DFT results

formula & space group & method & result \\
\hline
Pt2KS3 & R-3m, no. 166 & r²SCAN & m_e* in the ab plane 0.42 m_0; effective mass of electrons along the crystallographic c axis 1.1 m_0 \\
Pt4Ni4Mn & I4/mmm, no. 139 & r²SCAN & V_zz at the Mn nucleus 2.93 ×10²¹ V/m²; Mn-site field-gradient asymmetry parameter 0.00; Mn quadrupolar coupling constant C_Q (absolute value) 23.4 MHz; highest pure quadrupole resonance frequency of manganese 7.02 MHz; V_zz at the Ni nucleus 2.29 ×10²¹ V/m²; Ni-site field-gradient asymmetry parameter 0.67 \\